We ran DFT-r2SCAN on N substituting for O (site 1 of 3) in Mg5ZnO6 (R32) (1 in 24) and found that its lattice parameter a is 6.031 angstrom, its length of lattice vector c is 12.70 angstrom, its ⟨d⟩ from the doped site to its 5 NNs is 2.098 angstrom and its relative change in volume per atom is 0.606 %. We ran DFT-r2SCAN on an arsenic substitutional on nitrogen in tetragonal Zr$_2$N (I4$_1$/amd, No. 141) (substituted fraction x = 1/10) and found that its lattice parameter a is 4.600 angstrom, its length of lattice vector c is 9.701 angstrom, its ⟨d⟩ from the doped site to its 6 NNs is 2.507 angstrom and its relative change in volume per atom is 4.231 %. We ran DFT-r2SCAN on hexagonal SrGa$_5$ (P6/mmm, No. 191) and found that its lattice parameter a is 4.563 angstrom, its length of lattice vector c is 6.951 angstrom, its density is 5.779 g/cm3, its average nearest-neighbour interatomic distance is 2.813 angstrom and its shortest interatomic distance is 2.635 angstrom. We ran DFT-r2SCAN on an arsenic substitutional on silicon in stishovite (silicon dioxide) (P4$_2$/mnm, No. 136) (substituted fraction x = 1/8) and found that its lattice parameter a is 4.241 angstrom, its length of lattice vector c is 2.719 angstrom, its ⟨d⟩ from the doped site to its 6 NNs is 1.923 angstrom and its relative change in volume per atom is 4.618 %. When monoclinic Pt$_2$S$_2$SeTe (Cm, No. 8) is calculated with r²SCAN+D3(BJ), the lattice parameter a is 12.32 angstrom, the lattice parameter b is 3.710 angstrom and the length of lattice vector c is 12.43 angstrom. When LaAgPb (P63mc) is calculated with DFT-r2SCAN, the lattice parameter a is 4.905 angstrom, the length of lattice vector c is 7.953 angstrom, the density is 9.098 g/cm3, the average nearest-neighbour interatomic distance is 3.021 angstrom and the shortest interatomic distance is 2.912 angstrom. When tetragonal Cs$_3$ReO$_4$ (I-42m, No. 121) is calculated with DFT-r2SCAN, the lattice parameter a is 6.791 angstrom and the length of lattice vector c is 8.350 angstrom. When Bi substituting for Si in CuSiO3 (Pmma) (1 in 6) is calculated with r²SCAN+rVV10 (remark: not the ground state), the lattice parameter a is 8.340 angstrom, the lattice parameter b is 2.926 angstrom, the length of lattice vector c is 4.762 angstrom, the ⟨d⟩ from the doped site to its 4 NNs is 2.079 angstrom and the relative change in volume per atom is 3.722 %.